Simulation summary

DFT (PBEsol) predicts that random substitution of silicon by zirconium in Si$_{2}$Zr in Cmcm (11.8 per 100 lattice sites, or 18% of the Si sites) (remark: the lattice partly rebuilt itself on relaxing; a cell changed shape, which a film might not allow) has a typical Zr–Zr nearest-neighbor distance of 2.94 angstrom, a typical nearest-neighbor distance from Zr to Si of 2.68 angstrom and a typical Si–Si nearest-neighbor distance of 2.47 angstrom.